DFT results

Calculations on CsTlSn [P-43m] with r2SCAN meta-GGA yield an atomic volume of 48 A^3/atom.